According to r2SCAN, CsCl-type rhodium aluminide has a D(E) averaged from about 0.2 eV below to about 0.2 eV above E_F of 0.242 states/eV per atom, an average v_F of 6.149 10⁵ m/s, a polycrystalline shear modulus in the Voigt-Reuss-Hill approximation of 105.9 GPa, an E_VRH of 272.8 GPa, an E − E(P3m1) of -753.4 meV per atom and a ν (Hill average) of 0.288.
At the PET-MAD-S 1.6 (machine-learned potential) level, Ba2SbNbSe6 in P-3m1 (remark: without LO-TO splitting) shows an ω_max(Γ) of 259 cm⁻¹.
At the rSCAN level, Hf2W3N5 in P-6m2 shows a D(E) averaged from about 0.2 eV below to about 0.2 eV above E_F of 0.402 states/eV per atom.
According to PET-OMat-S (machine-learned potential), Be2NiZnAl2 in Pm (remark: without LO-TO splitting) has an ω_max(Γ) of 583 cm⁻¹.
According to PBE, Hf4ZrC5 in I4/mmm (-1.5% biaxial strain in the (001) plane) has a D(E) averaged from about 0.2 eV below to about 0.2 eV above E_F of 0.138 states/eV per atom, a strain energy of 10.67 meV per atom and a mean in-plane stress (negative in compression) of -9.170 GPa.
According to rev-vdW-DF2, iron selenide (FeSe) in Fm-3m (remark: not the ground state) has a magnetic moment per atom of 1.48 μB per atom.
At the LDA level, ZnBeS2 in P-6m2 shows a computed direct band gap of 1.799 eV.
At the MACE-MPA-0 (machine-learned potential) level, sodium chromite (NaCrO2) in C2/m (under 4 GPa) (remark: doubtful) shows a V/N of 10.6 Å³ per atom.
According to PBEsol, ordered Mg0.5Cd0.5S0.5Se0.5 in P3m1 (ε_[11-20] = +1.2%, uniaxial) has a m_h* (harmonic average over directions) of 0.476 m_0, a strain energy of 0.460 meV per atom and a uniaxial stress (+ tensile, − compressive) of 0.531 GPa.
At the PBEsol level, Cu2CsBr3 in Cmcm shows a formation energy per atom of -0.91 eV atom⁻¹.
At the rSCAN level, Hf2AgInO6 in I-42m (remark: doubtful: it includes the strain energy of another functional's geometry) shows a formation energy per atom of -2.67 eV atom⁻¹.
According to LDA, a 2D form of SnTaS3Se (strained +1% along both in-plane axes) has a workfunction of 5.65 eV.
According to PBEsol, In3Cu2 in C2/m has a formation energy per atom of 0.14 eV atom⁻¹.
According to PBEsol, PtLa3 in P63/mmc has a ρ of 9.232 g cm⁻³, a mean distance to the closest neighbouring atom of 3.027 Å, an a-axis lattice constant of 7.394 Å, a cell length c of 4.649 Å and an average of the 12 shortest interatomic distances from the Pt site of 3.365 Å.
According to PBE, ordered Sc0.75Al0.25N in C2/m has an a-axis lattice constant of 10.34 Å, a lattice constant b of 3.123 Å, a cell length c of 5.434 Å, a ρ of 4.179 g cm⁻³, a mean distance to the closest neighbouring atom of 2.177 Å and a β (conventional cell) of 99.52 °.
At the TPSS level, ordered K0.5Li0.5BiO3 in R32 (remark: doubtful: the gap is so narrow that the bands may be inverted) shows a m_e* of 0.94 m_0.
At the PBEsol level, CuVI2F in C2/m (under 1.5 GPa) shows a V/N of 21.7 Å³ per atom.
At the MACE-MPA-0 (machine-learned potential) level, SnHfO4 in I41/a shows an E − E(R-3m) of -69.33 meV per atom.
At the PW91 level, TlSr in Pm-3m (+2.4% equibiaxial strain in (001)) (remark: doubtful) shows a strain energy of 5.478 meV per atom.
According to r2SCAN, InGa3As4 in P-43m (+2.4% biaxial strain in the (001) plane, other dimensions held) (remark: doubtful: it includes the strain energy of another functional's geometry) has a strain energy of 8.449 meV per atom.
At the PBEsol level, GaAlBi2 in P-4m2 shows a bulk modulus K of 43 GPa.
According to r2SCAN, Zr3LaSi4 in Pm (-1.5% equibiaxial strain in (001)) has a largest Si–ligand distance in the first coordination shell of 3.215 Å and a perpendicular strain ε_⊥ along the (001) normal of 1.467 %.
At the PET-OMAD-S (machine-learned potential) level, Mo3WNb3 in R3m (biaxially strained by +3% in the (0001) plane, cell otherwise fixed) shows a strain energy of 40.00 meV per atom and a mean in-plane stress (negative in compression) of 12.00 GPa.
According to PBEsol, ordered Ba0.5Sr0.5RuO3 in Pmma (Pmma ordering, 33% unlike pairs) has a D(E) averaged from about 0.4 eV below to about 0.4 eV above E_F of 0.562 states/eV per atom, a spin polarization around the Fermi energy of -9.87 %, a highest spin magnetic moment among all atomic sites of 0.854 μ_B and a ΔE relative to the Imm2 configuration of -3.988 meV per atom.